Simulation summary

We ran r²SCAN+rVV10 on the etch step *HfF5 + HCl(g) → *HfF5-Cl + H (on 1 O) (HCl splitting its H-Cl bond) on amorphous HfO2 with 6.7 F per nm² (at a site where one Hf atom starts bonded to F at 1.89, F at 2.06, F at 2.09, F at 2.15, F at 2.16, O at 1.96 Å, 1.19 nm² cell) (remark: one patch of a glass that a learned potential made; one site of one small amorphous model; the surface is metastable, as it has a lower form) and found that its d(Hf–Cl) of the new bond in the product is 2.49 angstrom.